Computed values

hexagonal LiO in P6<sub>3</sub>/mmc, sheared by +1.5% between the [0001] and [11-20] axes by HSE06+BSE => binding energy of the first direct exciton 2.555 eV, first bright exciton energy E<sub>X</sub> 3.627 eV
ordered AgInSe<sub>0.5</sub>S<sub>0.5</sub>Te in P1 by mTASK => directional harmonic mean hole mass ⟨1/m<sub>h</sub>*⟩⁻¹ 0.305 m₀